First-principles data

crystal, symmetry, case, theory, remark, quadrupole coupling eQVzz/h of ⁶⁹Ga [MHz], net spin on the atom (in its Voronoi cell) [electrons]
wurtzite GaN, P63mc, "As on N's site next to Li on Ga's site, charge +1, spin 1/2, about C1 symmetry, nucleus: Ga with 4 N at 1.91 to 2.26 Å and 1 Li at 2.51 Å, 4.02 Å from the atom with the most spin", DD-PBE0 on HSE06 geometries, "a lower, rearranged state exists", 54.9, 0.005
β-Ga2O3, C2/m, "Tc on Ga's site, charge +1, spin 3/2, on the Ga site with 6 O at a mean 2.00 Å, about Cs symmetry, nucleus: Ga with 6 O at 1.92 to 2.13 Å, 3.1 Å from the atom with the most spin, mean of 2 alike", PBEsol on HSE06 geometries, -, 11.0, 0.012